Computed values

PdNiSi2 in Pmc21 by PBEsol -> longest Si bond length in the first coordination shell 2.706 Å